Calculated properties

Q: What does r2SCAN give for As substituting for P in β-Li3PO4 in Pmn21 (1 in 4) (remark: doubtful: it includes the strain energy of another functional's geometry)?
A: The substitution energy is 4.20 eV.

Q: What does PBE+D3(BJ) give for 1T-Nb2CS2 in P-3m1?
A: The ΔEf is -1.03 eV atom⁻¹.

Task: estimate the r2SCAN result for Ti3IrSi4 in Pm.
Answer: ΔEf -0.66 eV atom⁻¹

Q: What does PBE0@PBE give for the (110) surface of Ta2O5 in Cmmm (11.0 Å film)?
A: The IP is 8.08 eV.

Q: What does PBE give for In4AlAs2Sb3 in R3m?
A: The ΔEf is -0.16 eV atom⁻¹.

Task: estimate the revTPSS result for the (100) surface plane of columbite TiO2 (9.1 Å thick layer).
Answer: electron affinity (EA) 5.24 eV
Measurements on TiO2 (rutile, P42/mnm) find an electron affinity of 4 eV (single crystal, derived from Au barrier height, assuming effective mass 9 m0, Au Schottky barrier).

Q: What does PBE give for the (100) surface plane of FeB-type HfSi (6.8 Å thick layer) (remark: doubtful: it includes the strain energy of another functional's geometry)?
A: The E_surf is 2.47 J m⁻².

Q: What does PBE give for a two-dimensional (2D) nanosheet of WMo2S6?
A: The IP is 5.85 eV.

Q: What does rev-vdW-DF2 give for a phosphorus-on-sulfur substitution (PS) in WMoSTe3 in P3m1 (sublattice concentration 1/4)?
A: The a is 3.453 angstrom, the c-axis length is 13.47 angstrom, the ⟨dNN⟩ (dopant site, 3-fold coordination) is 2.444 angstrom and the volume change per atom is -0.390 %.

Task: estimate the PBE+D3(BJ) result for neutral zirconium on the titanium site (ZrTi) in ordered Zr0.5Ti0.5Se2 in P2/m (24 atoms per supercell, pure elements as reference).
Answer: formation energy -0.67 eV

Q: What does PBE give for AlIn5N6 in P31m?
A: The V/N is 15.0 Å3/atom.

Task: estimate the PET-OMat-S (machine-learned potential) result for the (11-20) surface plane of In2GaSbAs2 in P3m1 (4.3 Å thick layer).
Answer: E_surf 0.30 J m⁻²